Simulation summary

Q: What does r²SCAN give for PdAu₂Zn₆ (Immm, orthorhombic)?
A: The minimum palladium–zinc bond distance d_min is 2.60 angstrom and the minimum gold–zinc bond distance d_min is 2.61 angstrom.

Q: What does r²SCAN give for Gd₅As₂O₁₀F (P1, triclinic)?
A: The minimum arsenic–oxygen bond distance d_min is 1.77 angstrom, the minimum gadolinium–oxygen bond distance d_min is 2.20 angstrom and the minimum gadolinium–fluorine bond distance d_min is 2.36 angstrom.

Task: estimate the r²SCAN result for Ba₂Zn₄AlGe₃ (P4̄m2, tetragonal).
Answer: minimum zinc–germanium bond distance d_min 2.60 angstrom, minimum zinc–aluminum bond distance d_min 2.66 angstrom and minimum barium–germanium bond distance d_min 3.38 angstrom

Task: estimate the r²SCAN result for LaMg₃ (P6₃/mmc, hexagonal).
Answer: shortest Mg–Mg bond length 3.25 angstrom and minimum lanthanum–magnesium bond distance d_min 3.37 angstrom

Task: estimate the r2SCAN+rVV10 result for La4GePS2 (P2/m).
Answer: minimum lanthanum–phosphorus bond distance d_min 2.99 angstrom, minimum lanthanum–germanium bond distance d_min 3.00 angstrom and minimum lanthanum–sulfur bond distance d_min 3.01 angstrom

Task: estimate the r²SCAN result for Li₃Zn(CO₃)(PO₄) (P2₁, monoclinic).
Answer: minimum carbon–oxygen bond distance d_min 1.28 angstrom, minimum phosphorus–oxygen bond distance d_min 1.53 angstrom, minimum lithium–oxygen bond distance d_min 1.93 angstrom and minimum zinc–oxygen bond distance d_min 1.95 angstrom

Task: estimate the r²SCAN result for Y₃Sc₂Ag₃ (Immm, orthorhombic).
Answer: minimum scandium–silver bond distance d_min 2.90 angstrom and minimum yttrium–silver bond distance d_min 3.12 angstrom

Q: What does r²SCAN give for Mn₆Sn₂CN (P4/mmm, tetragonal)?
A: The minimum manganese–carbon bond distance d_min is 2.00 angstrom, the minimum manganese–nitrogen bond distance d_min is 2.01 angstrom and the minimum manganese–tin bond distance d_min is 2.87 angstrom.

Q: What does r²SCAN give for Ni₁₅In₄Si (P4/mmm, tetragonal)?
A: The shortest Ni–Ni bond length is 2.41 angstrom, the minimum nickel–silicon bond distance d_min is 2.41 angstrom and the minimum nickel–indium bond distance d_min is 2.59 angstrom.

Task: estimate the r²SCAN result for La₁₁Ni₄Al₉ (Cmmm, orthorhombic).
Answer: minimum nickel–aluminum bond distance d_min 2.74 angstrom, minimum lanthanum–nickel bond distance d_min 2.83 angstrom and minimum lanthanum–aluminum bond distance d_min 3.24 angstrom

Q: What does r²SCAN give for CaMgAl₃ (I4̄m2, tetragonal)?
A: The shortest Al–Al bond length is 2.55 angstrom, the minimum magnesium–aluminum bond distance d_min is 2.74 angstrom and the minimum calcium–aluminum bond distance d_min is 3.33 angstrom.

Q: What does r²SCAN give for SrPbBr₂F₂ (P4mm, tetragonal)?
A: The minimum strontium–fluorine bond distance d_min is 2.50 angstrom, the minimum lead–fluorine bond distance d_min is 2.56 angstrom, the minimum lead–bromine bond distance d_min is 3.20 angstrom and the minimum strontium–bromine bond distance d_min is 3.23 angstrom.

Q: What does r2SCAN+rVV10 give for Rb2AgSnBr5 (Cmc21)?
A: The minimum silver–bromine bond distance d_min is 2.61 angstrom, the minimum tin–bromine bond distance d_min is 2.96 angstrom and the minimum rubidium–bromine bond distance d_min is 3.32 angstrom.

Q: What does r²SCAN give for YSc2S2 (R-3m)?
A: The minimum scandium–sulfur bond distance d_min is 2.60 angstrom and the minimum yttrium–sulfur bond distance d_min is 2.73 angstrom.

Task: estimate the r2SCAN+rVV10 result for LiAg2IrCl8 (P2/m).
Answer: minimum iridium–chlorine bond distance d_min 2.32 angstrom, minimum silver–chlorine bond distance d_min 2.49 angstrom and minimum lithium–chlorine bond distance d_min 2.51 angstrom

Q: What does r2SCAN+rVV10 give for CsRbVS₃ (C2/m, monoclinic)?
A: The minimum vanadium–sulfur bond distance d_min is 2.14 angstrom, the minimum rubidium–sulfur bond distance d_min is 3.31 angstrom and the minimum cesium–sulfur bond distance d_min is 3.47 angstrom.

Q: What does r²SCAN give for Ni₄AuGa₃ (P4/mmm, tetragonal)?
A: The minimum nickel–gallium bond distance d_min is 2.45 angstrom and the minimum nickel–gold bond distance d_min is 2.63 angstrom.

Q: What does r²SCAN give for ordered NiGa₀.₅Al₀.₅ (Fm3̄m, cubic)?
A: The minimum nickel–aluminum bond distance d_min is 2.48 angstrom and the minimum nickel–gallium bond distance d_min is 2.48 angstrom.

Task: estimate the r²SCAN result for Fe2Sb3As (Pm).
Answer: minimum iron–arsenic bond distance d_min 2.39 angstrom and minimum iron–antimony bond distance d_min 2.54 angstrom

Task: estimate the r2SCAN+U result for RbNa₂CrF₈ (P1̄, triclinic).
Answer: minimum chromium–fluorine bond distance d_min 1.81 angstrom, shortest F–F bond length 1.97 angstrom, minimum sodium–fluorine bond distance d_min 2.26 angstrom and minimum rubidium–fluorine bond distance d_min 2.92 angstrom

Q: What does r²SCAN give for Mn₂AuGa (P4/mmm, tetragonal)?
A: The minimum manganese–gold bond distance d_min is 2.76 angstrom and the minimum manganese–gallium bond distance d_min is 2.76 angstrom.

Task: estimate the r2SCAN+U result for Cu₂Te₂O₅Br₂ (P4̄, tetragonal).
Answer: minimum tellurium–oxygen bond distance d_min 1.88 angstrom, minimum copper–oxygen bond distance d_min 1.94 angstrom and minimum copper–bromine bond distance d_min 2.38 angstrom

Q: What does r2SCAN+rVV10 give for ordered Rb₂K₀.₅Na₀.₅Bi (P6̄m2, hexagonal)?
A: The minimum potassium–bismuth bond distance d_min is 3.48 angstrom, the minimum sodium–bismuth bond distance d_min is 3.48 angstrom and the shortest Rb–Rb bond length is 3.79 angstrom.

Task: estimate the r²SCAN result for CaZn₂(O₂)(PO₄)₂ (C2/c, monoclinic).
Answer: shortest O–O bond length 1.20 angstrom, minimum phosphorus–oxygen bond distance d_min 1.52 angstrom, minimum zinc–oxygen bond distance d_min 1.91 angstrom and minimum calcium–oxygen bond distance d_min 2.25 angstrom